At the r2SCAN + spin-orbit coupling level, Hg2Cd2ZnSe5 (I-4m2) shows a spin-orbit split-off energy of 0.27 eV, a SOC-induced valence-band spin splitting of 0.00 meV, a spin-splitting parameter α of the valence band of 0.22 eV Å, a CB spin splitting of 0.00 meV and a conduction-band spin-splitting constant α of 0.05 eV Å.
At the r2SCAN level, Cu2Tl2CsF7 (#71) shows an electron density-of-states effective mass of 6.5 mₑ, an effective conduction band density of states (300 K) of 4.2e+20 per cm³, an energy distance to the next-lowest conduction band with the same spin orientation of 0.05 eV, an effective mass of holes of 2.0 mₑ, a hole density-of-states effective mass of 3.7 mₑ and an effective DOS N_v (T = 300 K) of 1.8e+20 per cm³.
At the r2SCAN+rVV10 level, PuAgBaSe3 (#63) shows a cell volume per atom of 27.4 Å3/atom.
At the r2SCAN+rVV10 level, Ba2InBiO (P21/m) shows a nearest-neighbour In–O distance of 2.16 Å, a nearest-neighbour Ba–O distance of 2.46 Å and a nearest-neighbour In–Bi distance of 3.08 Å.